Calculated properties

At the SG4 level, tetragonal MgAl2GeN4 (space group I-42m) shows a calculated electronic band gap of 3.3 eV.
According to AM05, monoclinic ScO2 (space group C2/m) (+2.4% biaxial strain in the (001) plane, other dimensions held) has a calculated electronic band gap of 3.3 eV.
According to DFT (r2SCAN), orthorhombic La2NiCuSi4 (space group Amm2) has a calculated electronic band gap of 0.0 eV.
At the GW (G0W0 from PBE) level, orthorhombic PbClI (space group Pnma) shows a calculated electronic band gap of 3.5 eV.
According to PBEsol+SOC, EuPd5 (space group P6/mmm) (on the lattice of EuNi5) has a calculated electronic band gap of 0.0 eV.
According to HISS, orthorhombic ZrTaNb6 (space group Amm2) (+3.6% shear strain between [001] and [010]) has a calculated electronic band gap of 0.0 eV.
According to hybrid DFT (HSE06), tetragonal LuPt2Ge2 (space group I4/mmm) has a calculated electronic band gap of 0.0 eV.
According to evGW@r²SCAN, monoclinic Ge4Se3Te (space group Pm) (-0.8% uniaxial strain along [010]) has a calculated electronic band gap of 1.0 eV.
At the DFT (PBEsol) level, tetragonal Hf5MoCo4 (space group P4/mmm) (+1.5% shear strain between [100] and [001]) shows a calculated electronic band gap of 0.0 eV.
According to HSE06+D3, monoclinic C5FeO5 (space group C2/c) (+2% biaxial strain in the (001) plane, other dimensions held) has a calculated electronic band gap of 4.9 eV.
At the r²SCAN+rVV10 level, Zn3Al2S5Se (space group R3) shows a calculated electronic band gap of 2.8 eV.
At the BEEF-vdW level, SrZn2Ga2 (space group P4/nmm) shows a calculated electronic band gap of 0.0 eV.
At the hybrid DFT (HSE06) level, monoclinic Y6AsP4Bi (space group C2/m) (+1.6% uniaxial strain along [001], other dimensions held) shows a calculated electronic band gap of 0.0 eV.
At the DFT (PBEsol) level, monoclinic CuAl6 (space group C2/m) (at 5 GPa) shows a calculated electronic band gap of 0.0 eV.
According to DFT (LDA), rhombohedral Pb3Hg2S4Te (space group R3m) (at 6 GPa) has a calculated electronic band gap of 0.0 eV.
According to rVV10, tetragonal CSe2 (space group P4_2/mnm) (at 1.5 GPa) has a calculated electronic band gap of 1.5 eV.
At the TASK level, MgAl2GeO6 (space group P-3m1) (-0.8% biaxial strain in the (0001) plane) shows a calculated electronic band gap of 1.5 eV.
At the DFT (LDA) level, monoclinic BaScAgSe3 (space group P2_1/m) shows a calculated electronic band gap of 0.6 eV.
According to HISS, tetragonal TaPd2Cu (space group I4/mmm) has a calculated electronic band gap of 0.0 eV.
According to GW (G0W0 from PBEsol), wurtzite-derived Mg2SbN3 has a calculated electronic band gap of 2.7 eV.
According to OFR2, trigonal Au3InBi (space group P3m1) (+1% biaxial strain in the (0001) plane) has a calculated electronic band gap of 0.0 eV.
At the DFT (r2SCAN) level, trigonal TiMoVO6 (space group P-31c) shows a calculated electronic band gap of 0.0 eV.
At the hybrid DFT (HSE06) level, trigonal Pb5SnSe6 (space group P-3m1) (+2% biaxial strain in the (11-20) plane) shows a calculated electronic band gap of 0.5 eV.
At the DFT (PBEsol) level, ZnSnSb2 (space group I-42d) (+0.8% uniaxial strain along [110]) shows a calculated electronic band gap of 0.0 eV. When unstrained ZnSnSb2 (chalcopyrite, I-42d) is measured, the band gap is 0.4 eV (298 K).